Computed values

Formula & Symmetry & Method & Result \\
\hline
BaCrTe3 & Pbcm & r²SCAN+rVV10 & field gradient Vzz (Ba) -4.60 ×10²¹ V/m²; field gradient's asymmetry (Ba) 0.25; quadrupole coupling size (Ba) 26.2 MHz; highest NQR line (Ba) 13.3 MHz; field gradient Vzz (Cr) -0.66 ×10²¹ V/m²; field gradient's asymmetry (Cr) 0.62 \\
Dy2CuGe4O12 & P-1 & r²SCAN & hole mass (at 18° from the normal to the bc plane) 2.5 m_e; hole mass (at 7° from the normal to the ab plane) 2.6 m_e; hole mass (at 16° from b) 23 m_e \\
Cd₂Sb₃Br & C2/c, #15 & r²SCAN+rVV10 & theoretical least direct gap with spin-orbit coupling 1.38 eV \\
RhGeSe₄ & C2/m, #12 & r²SCAN+rVV10 & shear modulus 25.6 GPa; Young's modulus 67.3 GPa; Poisson ratio 0.31; density 6.62 g/cm³; hydrostatic bulk modulus 52.4 GPa; universal anisotropy index 4.8 \\
MoInSn & Fddd, #70 & r²SCAN & interband ε2 (0.5 eV) 44; interband ε2 (0.75 eV) 29; interband ε2 (1 eV) 24; interband ε2 (1.25 eV) 23; interband ε2 (1.5 eV) 22; interband ε2 (2 eV) 18 \\
FeRh₅Cu₂ & I4/mmm, #139 & r²SCAN & nearest neighbours (Rh–Cu) 2.62 Å; nearest neighbours (Fe–Rh) 2.64 Å; nearest neighbours (Rh–Rh) 2.64 Å \\
Hf₂ZrGe & Cmcm, #63 & r²SCAN & mean Bader basin volume (Hf) 20.3 Å³; mean Bader basin volume (Zr) 18.3 Å³; mean Bader basin volume (Ge) 24.0 Å³ \\
CaIr₆Al₁₂ & R3̄m, #166 & r²SCAN & interband ε2 (0.5 eV) 59; interband ε2 (0.75 eV) 40; interband ε2 (1 eV) 28; interband ε2 (1.25 eV) 17; interband ε2 (1.5 eV) 11; interband ε2 (2 eV) 11 \\